Ba4Ir3O10 (Cmce) / r2SCAN / plasma frequency: 0.38 eV / rms Fermi velocity: 1.48 ×10⁵ m/s / resistivity times mean free path: 570 ×10⁻¹⁶ Ω m² / lowest plasma frequency: 0.05 eV / highest plasma frequency: 0.60 eV / resistivity times mean free path along best axis: 244 ×10⁻¹⁶ Ω m²
ZrTe3 (Cmcm) / r2SCAN+rVV10 / states at the Fermi level per eV per atom of its element (Zr 4d): 0.19 / states at the Fermi level per eV per atom of its element (Te 5s): 0.013 / states at the Fermi level per eV per atom of its element (Te 5p): 0.28